Within r²SCAN+rVV10, the Mo monomer on Cu(100) with a quarter of the first-layer atoms replaced by Ge (remark: not checked against measurements; the adatom is metastable, as it's lower once it enters or rearranges the surface; the added element's arrangement is assumed) is found to have a hopping diffusion barrier in the easiest direction of 0.478 eV and a barrier for exchange with a surface atom of 0.447 eV.